{"formula": "orthorhombic Ga1 In4 Sb5", "sg": "Imm2, no. 44", "case": "(100) face, thickness t = 6.8 Å", "xc": "PW91", "CBM depth below vacuum [eV]": 4.3}
{"formula": "orthorhombic Ga2 In1 N3", "sg": "Cmc2₁, no. 36", "case": "(100) face, thickness t = 14.9 Å", "xc": "HSE06@PBE", "CBM depth below vacuum [eV]": 4.6}
{"formula": "rhombohedral Hg4 S5 Zn1", "sg": "R3m, no. 160", "case": "(112̄0) face, thickness t = 4.2 Å", "xc": "DFT-PBE", "CBM depth below vacuum [eV]": 4.3}
{"formula": "ZnTiO2Cl2", "sg": "Pmm2", "case": "sheet, 3 layers", "xc": "PBE+D3(BJ)", "remark": "doubtful", "CBM depth below vacuum [eV]": 5.3}
{"formula": "V2MoO8", "sg": "Cm", "case": "sheet, 2 layers", "xc": "DFT (LDA)", "remark": "doubtful", "CBM depth below vacuum [eV]": 7.9}
{"formula": "tetragonal O4 Si1 Sn1", "sg": "P4̄2₁m, no. 113", "case": "(100) face, thickness t = 8.9 Å", "xc": "DFT (LDA)", "CBM depth below vacuum [eV]": 6.1}
{"formula": "quartz (SiO₂)", "sg": "P3₂21, no. 154", "case": "(0001) face, thickness t = 7.3 Å", "xc": "DFT (r2SCAN)", "CBM depth below vacuum [eV]": 4.6, "expt.": "SiO2 (phase not stated): electron affinity = 0.9 eV"}
{"formula": "Bi2 S3 Sb2 Se1 Te2", "case": "atomically thin sheet", "xc": "DFT-PBE", "CBM depth below vacuum [eV]": 4.7}
{"formula": "delafossite AgAlO₂", "sg": "R3̄m, no. 166", "case": "(112̄0) face, thickness t = 8.7 Å", "xc": "HSE06@PBE", "CBM depth below vacuum [eV]": 3.7}
{"formula": "InS", "sg": "P63/mmc", "case": "sheet, 3 layers", "xc": "r2SCAN+D3(BJ)", "CBM depth below vacuum [eV]": 4.6}
{"formula": "Mo1 Se1 Te1", "case": "neutral missing Te atom (site 2 of 2) in a sheet, 36-atom supercell", "xc": "r2SCAN+D3(BJ)-ATM", "remark": "doubtful", "CBM depth below vacuum [eV]": 5.0}
{"formula": "trigonal As2 Be2 Ca1", "sg": "P3̄m1, no. 164", "case": "(112̄0) face, thickness t = 11.4 Å", "xc": "hybrid DFT (HSE06)", "CBM depth below vacuum [eV]": 2.6}